Within LC-ωPBE-D3(BJ)/SMD//B3LYP-D4 with no outer waters, the conversion of [As(C2O4)(OH)4]⁻ by C2H2O4 into [As(C2O4)2(OH)2]⁻ plus 2 H2O in aqueous solution (ligand, in any protonation state: oxalate) (remark: not checked against measurements, and ωB97M-V/SMD's mean absolute error on binding constants is 9.3 log units) is found to have a log10 of the equilibrium constant at 25 °C of 4.3. Within r2SCAN molecular dynamics, the recoil ejection of Br from the surface of initially bare amorphous InGaZnO4, then modified (added HBr: 3.4 per nm²) (kick along the outward normal to the Br atom, which has 1 Br-In bond to the surface and is outermost, 1.16 nm² cell at 0 K, one trajectory after a recoil of 4.614 eV) (remark: the fragment may still share charge with the slab where its flight was stopped; a learned potential made the glass) is found to have a rise of the Br (at 16.3 fs) of 0.53 Å, a rise of the Br (at 32.8 fs) of 1.03 Å, a rise of the Br (at 50.8 fs) of 1.51 Å, a rise of the Br (at 73.3 fs) of 2.03 Å, a rise of the Br (at 97.3 fs) of 2.52 Å and a rise of the Br (at 124.3 fs) of 3.00 Å. Within r2SCAN, an O atom (bonded to 4 In; 3.74 Å from the defect) at interstitial H (charge -1; as H on metal; nearest metals In at 1.7 Å, Zn at 2.2 Å, Ga at 3.0 Å, In at 3.1 Å and In at 3.5 Å) in In-Ga-Zn oxide (amorphous, 10:1:1 metal atomic ratio) (remark: not checked against measurements; a learned potential made the glass; usually not the lowest form at this charge; includes a lasting rearrangement of the glass; without the cell's charged background, about 0.2 eV higher per unit of positive charge; with the core hole its sign may differ) is found to have an initial-state O 1s binding-energy shift (relative to its element's mean in the defect-free film) of 0.51 eV and an initial-state O 1s binding-energy shift (relative to the same atom without the defect) of -0.03 eV. substitutional Sn at the Al site of the Σ5 (310)[001] symmetric tilt grain boundary in CsCl-type RhAl (solute concentration at the boundary of 1 atom/0.84 nm²) was studied in PBEsol (remark: not checked against measurements), where its Rice-Wang change in the work of separation per solute atom (negative if embrittling) (solute at its most stable site on either fracture surface) equals -0.73 eV. Within HSE06, a defect pair of a cadmium substitutional on gallium and a calcium substitutional on gallium in wurtzite GaN (P6_3mc) (μ_tot(q = -1) = 1 μB, μ_tot(q = -2) = 0 μB, q = -2 in a metastable atomic configuration) (remark: the pair isn't bound at some charges) is found to have a mass-weighted displacement ΔQ between the charge states (-1/-2) of 2.02 amu^½ Å and a largest displacement of an atom between the charge states (-1/-2) of 0.17 Å. gaseous SiH3(vinyl) (name: vinylsilane) was studied in G0W0@ωB97X-D3(BJ)//ωB97X-D3(BJ), where its binding energy of occupied level 7 (counted from the highest, with levels of like energy grouped) equals 19.6 eV. Within r2SCAN, polar orthorhombic (Pca21) HfO2 with Sn on 6.25% of the cation sites ((001) film at 0% biaxial strain, one quasi-random Hf30Sn2O64 cell, lowest unconstrained path found for polarization reversal in 32 formula units) (remark: not checked against measurements) is found to have a switching barrier of 40.8 meV per formula unit. Within transition-state theory on HSE06-D3(BJ)//r2SCAN+rVV10 with a ωB97M-V cluster correction, the reaction O-AlMe2* + H2O2 → O-AlMe(OOH)* + CH4 (co-reactant's ligand exchange; following O-H* + AlMe3 → O-AlMe2* + CH4; the grafted Al is bonded to one O and one OH of the surface) on α-cristobalite SiO2(101) with 4.9 single silanols per nm² (1.63 nm² cell) (remark: r2SCAN+rVV10 missed its lab check on barriers) is found to have a log10 of the rate of crossing the barrier in s⁻¹ (from the gas at 1 Torr, per free site, 100 °C) of -0.5, a log10 of the rate of crossing the barrier in s⁻¹ (from the gas at 1 Torr, per free site, 200 °C) of 0.0, a log10 of the rate of crossing the barrier in s⁻¹ (from the gas at 1 Torr, per free site, 300 °C) of 0.3, a log10 of the rate of crossing the barrier in s⁻¹ (from the gas at 1 Torr, per free site, 400 °C) of 0.5, a log10 of the rate constant of crossing the barrier in s⁻¹ (from the adsorbed state, 100 °C) of 0.7 and a log10 of the rate constant of crossing the barrier in s⁻¹ (from the adsorbed state, 200 °C) of 3.2. Within r2SCAN with a full core hole, an O atom (neighbours Zn at 2.19 Å (which has 6 O), In at 2.19 Å (6 O), In at 2.22 Å (6 O), In at 2.27 Å (6 O)) in In-Ga-Zn oxide (amorphous, 5:1:6 metal atomic ratio) (quenched structure 7, no defects, broadening of 1 eV, energy axis shifted so the ZnO peak matches experiment) (remark: such values missed their lab check; a learned potential made the glass) is found to have an onset of the O K-edge absorption (where the cross-section reaches 0.25 Mb) of 531.46 eV, a centroid of the O K-edge absorption (over 528 to 548 eV) of 538.04 eV, a peak energy of the O K-edge absorption (1st of 2 peaks) of 533.1 eV and a peak energy of the O K-edge absorption (2nd of 2 peaks) of 538.2 eV. the Si3H8* + I* → SiH3SiH2SiH2* + HI* step on Si-terminated TaSi2(10-12) bearing an I precoverage of 6.5 atoms per nm² (1.53 nm² surface supercell) was studied in harmonic transition-state theory on r2SCAN+rVV10//rev-vdW-DF2 (remark: the same calculation in rev-vdW-DF2 missed its lab check on clean surfaces' barriers; the surface itself rearranges; an adsorbed state may be short-lived; it may split as it lands; the barrier may be too high, as the path starts above the reactants' lowest state; the layer rearranges into a higher form than its reference, and a lower one may exist; the search may have missed a lower arrangement of the layer; a lower path, on which other bonds change too, may exist), where its log10 of the forward rate constant in s⁻¹ (200 °C, per site at unit coverages) equals -12.5, its log10 of the forward rate constant in s⁻¹ (300 °C, per site at unit coverages) equals -8.4 and its log10 of the forward rate constant in s⁻¹ (400 °C, per site at unit coverages) equals -5.5. Ta(NMe2)5 adsorbed on fluorinated bixbyite In2O3(111), with 3.4 bridging F per nm² (molecular adsorption, coverage 0.56 nm⁻²) was studied in RPBE-D3//r2SCAN+rVV10 (remark: not checked against measurements; a bond of the surface opens), where its adsorption energy (negative if bound) equals -1.30 eV. Within LC-ωPBE-D3(BJ)/SMD//B3LYP-D4, Si–O bond scission in aqueous SiF3-OSiH3, a molecular model of SiO2, by H2O with the aid of HF (3 additional explicit H₂O, etchant at 1 mol L⁻¹, associative reaction path) (remark: this method missed its lab check; another of the molecules may react from a side branch more easily) is found to have a Gibbs energy barrier at 25 °C (largest rise from the reactants or any minimum reached first) of 47.6 kJ/mol and a log10 of the Eyring rate per bond in s⁻¹ (25 °C, 1 mol/L of etchant) of 4.5. Zn on Si's site near the interface of pseudomorphic Si0.75Ge0.25 on Si(001) (2.0 Å into the Si from interface 1, at a site bonded to 4 Si) was studied in r2SCAN (remark: one site in one model; the same calculation in HSE06 missed its lab check), where its transition level above valence band of Si0.75Ge0.25 (-1/-2) equals 0.23 eV. Within ωB97X-D3(BJ), the saddle point for the gas-phase GaH(C2H5)2 + SiH4 → GaH2(C2H5) + SiH3CH2CH3 ligand-exchange reaction (singlet-state reaction) is found to have a Ga-C distance (breaking bond) of 2.18 Å, a Ga-C Mayer bond order (breaking bond) of 0.50, a Si-H distance (breaking bond) of 1.71 Å, a Si-H Mayer bond order (breaking bond) of 0.42, a Ga-H distance (forming bond) of 1.67 Å and a Ga-H Mayer bond order (forming bond) of 0.48. Within r2SCAN, an O atom (bonded to 2 In and 1 Ga; 2.61 Å from the defect) at an O vacancy holding two H (charge +2; as one H on metal and a hydroxyl; the missing O was bonded to 2 Ga; nearest metals Ga at 1.8 Å, Ga at 2.0 Å, Ga at 2.7 Å, In at 3.3 Å and In at 3.5 Å) in amorphous In-Ga oxide (In:Ga = 1:2) (remark: not checked against measurements; a learned potential made the glass; without the cell's charged background, about 0.2 eV higher per unit of positive charge; with the core hole its sign may differ) is found to have an initial-state O 1s binding-energy shift (relative to its element's mean in the defect-free film) of 0.00 eV and an initial-state O 1s binding-energy shift (relative to the same atom without the defect) of 0.34 eV. a bilayer of α-In2Se3-type In2S3 (fourfold side up) on α-In2Se3-type In2S3 (fourfold side down) in AbBcA BaCcB stacking (at -2% biaxial strain, sites lettered from the bottom, anions in capitals) was studied in rev-vdW-DF2 (remark: not checked against measurements; a layer's own planes slip at some shifts, so it may keep its form only by symmetry), where its calculated band gap equals 1.00 eV. Within rev-vdW-DF2, on-surface decomposition of Ti(N(CH3)2)3* to Ti(N(CH3)2)2* and N(CH3)2* on Si/Ti-terminated Ti5Si3(0001) (remark: the program warned about an electronic state) is found to have a Ti-N distance in the transition state (breaking bond) of 3.67 Å, a magnitude of the transition state's imaginary frequency (rigid slab) of 9 cm-1, a net Bader charge on the adsorbate in the transition state of -0.46 e and a zero-point correction to the forward barrier of -0.07 eV. aqueous Zr–N bond cleavage by H2O2 (O–O bond intact) in the Zr(OH)3-NHZr(OH)3 cluster model of an oxidized zirconium nitride surface (3 extra explicit H2O, [etchant] = 1 M, incoming ligand coordinates to the metal first) was studied in r2SCAN-D4/SMD//B3LYP-D4 (remark: this method missed its lab check; includes the metal's uptake of water; the metal may hold too few waters; forms with a further bridge, which can be much lower, were left out), where its Gibbs energy of the first transition state relative to the separated reactants (Zr-O forms, 25 °C) equals -122.0 kJ/mol and its Gibbs energy of the second transition state relative to the separated reactants (H transfer, 25 °C) equals -130.1 kJ/mol. the first saddle point along the reaction coordinate for Ta–O cleavage by HF2⁻ in water (Ta2O5 modeled as a TaO(OH)2-OTaO(OH)2 cluster) (2 further explicit waters, etchant at 1 mol/L, a path on which the metal first binds the new group; at this point: Ta-F forms and H transfer) was studied in ωB97M-V/SMD//B3LYP-D4, where its Ta-O Wiberg bond order (bond to the leaving group) equals 0.98, its intrinsic atomic orbital charge on the central Ta equals 1.95 e, its intrinsic atomic orbital charge on the leaving O equals -0.84 e and its Ta-F Wiberg bond order (forming bond) equals 0.11. Within r2SCAN with HSE06 band edges, a lead substitutional on aluminum in Al8SbAs7 (F-43m) (ordered alloy, 16e, As×4 at 2.48 Å on average, atoms exchanged with elemental reservoirs) (remark: not checked against measurements) is found to have a formation energy with Fermi level in mid gap of 1.76 eV and a most stable charge with Fermi level in mid gap of 1 e. a shorted capacitor of wurtzite Al0.67Sc0.33N (0001) between Mo(110) electrodes (8 cation planes thick, ordered alloy with zigzag chains of the rarer cation, bcc Mo strained to fit the film, abrupt single-domain model, with Al in place of the metal of the electrode's first plane at its top interface) was studied in spin-polarized r2SCAN+rVV10 on geometries relaxed without spin (remark: not checked against measurements; an electrode reconstructed), where its energy difference between the polarities (polarized up minus down) equals 0.07 J/m². A defect pair of interstitial nitrogen and a hafnium substitutional on aluminum in 2H-AlN (charge +1, spin 1/2, about C1 symmetry, nucleus: N with 4 Al at 1.86 to 1.90 Å, 3.68 Å from the atom with the most spin, mean of 2 alike) was studied in r2SCAN on HSE06 geometries (remark: in a test radical the isotropic part was over 25% off the all-electron value), where its isotropic ¹⁴N hyperfine coupling a equals 7.00 MHz and its axial ¹⁴N hyperfine coupling b (A∥ = a + 2b) equals 1.84 MHz. the reaction Ta(CH3)3Cl2* → Ta(CH3)2Cl2* + CH3* on Al-terminated Al3Ta(110) precovered with 17.2 Al per nm² (1.4 nm² cell) was studied in r2SCAN+rVV10//rev-vdW-DF2 (remark: the same calculation in rev-vdW-DF2 missed its lab check on clean surfaces' barriers; it binds differently on the clean surface; DFT didn't follow the whole path; the clean surface's value is doubtful), where its energy of the transition state less that on the clean surface, both relative to the gas equals 0.46 eV. Within r2SCAN+rVV10, SiMe3Cl adsorbed on Ge(100)-(2×1), with one SH and one H on each dimer, and every SH on the same side of the row (molecular adsorption, coverage 0.78 nm⁻²) is found to have a net Bader charge on the adsorbate of -0.01 e and a vacuum level shift on adsorption of -0.42 eV.